Crystal & Case & Method & Remark & Segregation energy from its most stable site in bulk Ru (negative if bound) [eV] \\
\hline
C interstitial at the asymmetric 22° (10 $\bar{9}$ $\bar{1}$ 7)/(5 $\bar{1}$1 6 7) grain boundary in hcp Ru & MLFF-screened site, rank 31 out of 101 counting from the most stable, areal solute concentration 0.84 atoms/nm² & PBEsol & not checked against measurements; the solute changed the boundary's structure & -1.23 \\